## zinc-blende SiC (3C, F-43m) containing 7.6×10²⁰ Se atoms/cm³ in place of 1.56% of the C atoms, periodic neutral impurities, r2SCAN lattice of the undoped host, spin-orbit coupling neglected
LAK on r²SCAN geometries results
remark: not checked against measurements
number of free electrons per dopant: 2

## heavily doped AlAs (F-43m) with 3.12% substitution of As by S ([S] = 6.8×10²⁰ cm⁻³), periodic neutral impurities, r2SCAN lattice of the undoped host, spin-orbit coupling neglected
DFT (r2SCAN) results
remark: not checked against measurements
number of free electrons per dopant: 1